With r²SCAN+SOC, we obtain for the (100) surface of Nb3Al2 (P4/mbm) (17.4 Å film) a workfunction of 4.19 eV.
With PET-OMat-S (machine-learned potential), we obtain for Sr2IrAuIn4 (Pm) a cell volume per atom of 25.6 A^3/atom.
Calculations on Pd3PtCd2 (P4/mmm) with MS-B86bl yield a N(E) within ~0.4 eV of EF of 0.763 states/eV per atom.
Calculations on a neutral missing nickel atom (site 2 of 3) in YHf2Ni9 (C2/m) (supercell of 36 atoms) with r2SCAN meta-GGA yield a N(E) within ~0.4 eV of EF of 0.904 states/eV per atom.